Calculated properties

cubic strontium titanate, platinum on the titanium site by r2SCAN (remark: this charge state isn't settled) → dNN(Pt–O) at q = +4 1.92 Å, off-center distance of the Pt dopant, charge state +4 0.02 Å, dNN(Pt–O) at q = 0 1.98 Å, off-center distance of the Pt dopant, charge state 0 0.01 Å, dNN(Pt–O) at q = -2 2.02 Å, off-center distance of the Pt dopant, charge state -2 0.00 Å
wurtzite beryllium oxide (P63mc, No. 186), platinum on the beryllium site by r2SCAN → dNN(Pt–O) at q = -2 1.99 Å, off-center distance of the Pt dopant, charge state -2 0.46 Å, dNN(Pt–Be) at q = -4 2.16 Å, off-center distance of the Pt dopant, charge state -4 0.11 Å
MgZnO2 (magnesium zinc oxide) (Pmc21, No. 26), platinum interstitial, atomically ordered alloy by r2SCAN (remark: this charge state isn't settled) → dNN(Pt–O) at q = +4 2.05 Å, dNN(Pt–O) at q = +2 2.00 Å, dNN(Pt–O) at q = +1 1.92 Å, dNN(Pt–O) at q = 0 2.01 Å